| Compound | System | Theory | Shortest oxygen–hydrogen distance, from the molecule to an inhibitor [Å] | z(Ru, precursor) − z(top heavy atom, undisturbed layer) [Å] | Total Bader charge of the adsorbed molecule [e] |
|---|---|---|---|---|---|
| bare TiN(100) | bis(acetylacetonato)dicarbonylruthenium adsorbed on a full inhibitor layer of aniline (bound by aniline → C6H6N* + ½ H2; 4.5 per nm²), less one molecule per cell,, 1.78 nm² cell | r²SCAN+rVV10 | 2.28 | 1.8 | -0.05 |